Simulation summary

Formula & Symmetry & Theory & Formation energy from the elements [eV per atom] \\
\hline
ScNa2Cs3F9 & #164 & r²SCAN & -3.2 \\
HfCuNaSeS2 & #63 & r²SCAN & -1.3 \\
SrZnBiSb & I4/mmm & r2SCAN+rVV10 & -0.6 \\
CdP4O11 & #2 & r²SCAN & -2.2 \\